DFT results

Calculations on a Hf-on-Ca substitution in Ca2Rh4NiB4 (Fmmm) (1 in 8) with PET-MAD-S 1.6 (machine-learned potential) yield a ΔE_sub of 0.4 eV.

With SevenNet-l3i5 (machine-learned potential), we obtain for the Ag2SiSe3 (100) surface (Cmc21) (6.0 Å film) a surface energy γ of 0.1 J/m2.

With HSE03, we obtain for the Ga4BNP4 (010) surface (Cm) (7.2 Å film) a valence band maximum below the vacuum level of 5.6 eV.

With r2SCAN, we obtain for YLuCl2F4 (I4/mmm) an E_f of -3.8 eV atom⁻¹.

Calculations on the Rb2CrCl4 (100) surface (I4/mmm) (9.9 Å film) with PBEsol yield a DOS near EF (about ±0.2 eV) of 0.153 states/eV per atom, a DOS spin polarization near EF of 100 % and a largest atomic spin magnetic moment of 3.574 μB.

With r²SCAN+rVV10, we obtain for the (001) surface of Na4TlI5 (Immm) (11.5 Å film) a conduction band minimum below the vacuum level of 1.9 eV.

Calculations on Ca6PdBi2 (P-62m) with BEEF-vdW (remark: doubtful: it includes the strain energy of another functional's geometry) yield an E_f of -0.6 eV atom⁻¹.

Calculations on the TaW2Mo (110) surface (P4mm) (4.5 Å film) with WC (remark: doubtful: it includes the strain energy of another functional's geometry) yield a surface energy γ of 3.3 J/m2.

With r²SCAN+D4+SOC, we obtain for RbKS (Pnma) a calculated lowest direct bandgap of 2.796 eV.

Calculations on RhPt2Zn4 (I4/mmm) with PET-OMAD-S (machine-learned potential) (remark: doubtful: it relaxed to a cell whose proportions differ from the given one's by over 8%) yield a VRH shear modulus G of 62.31 GPa, an aggregate Young's modulus Y (VRH) of 164.8 GPa, a C11 of 206.4 GPa, a C12 of 126.3 GPa, a C13 of 135.4 GPa and a C33 of 184.8 GPa.

With vdW-DF3-opt1, we obtain for the Cr2Mn (0001) surface (P-3m1) (12.2 Å film) (remark: doubtful) a DOS near EF (about ±0.2 eV) of 1.358 states/eV per atom.

Calculations on MoCoNi (P3m1) with r2SCAN (remark: doubtful: it includes the strain energy of another functional's geometry) yield an E_f of 0.3 eV atom⁻¹.

With LAK, we obtain for Nb4W5Mo (P4/mmm) a DOS near EF (about ±0.4 eV) of 0.605 states/eV per atom.

With PBEsol, we obtain for CaO3 (Aea2) a hole effective mass (harmonic mean over directions) of 1.943 mₑ, a VRH shear modulus G of 26.70 GPa, an aggregate Young's modulus Y (VRH) of 71.91 GPa, a Hill-averaged Poisson ratio of 0.347 and a longitudinal wave speed cL in a polycrystal of 6.101 km/s.

Calculations on Lu substituting for Sn in A15 Mo3Sn (Pm-3n) (1 in 8) with MS-B86bl (remark: doubtful: it includes the strain energy of another functional's geometry) yield a ΔE_sub of 1.5 eV.

Calculations on Nb2VS6 (P-31m) with LDA+SOC (remark: doubtful: it includes the strain energy of another functional's geometry) yield an enthalpy of mixing ΔH_mix from the P-3m1 end members VS2 and NbS2 of 27.95 meV per atom.